Eu2(C4O4)2(C2O4)·4H2O [#14]
functional: r²SCAN+rVV10
saturation magnetic polarisation Js: 0.35 T

C26H32N10NiS2 [#2]
functional: r²SCAN+rVV10
saturation magnetic polarisation Js: 0.033 T

K3ReCl2F6 [C2/m]
functional: r²SCAN
saturation magnetic polarisation Js: 0.097 T

LiCuNpO4 [Imma]
functional: r²SCAN
saturation magnetic polarisation Js: 0.13 T
spin polarization at EF: 91 %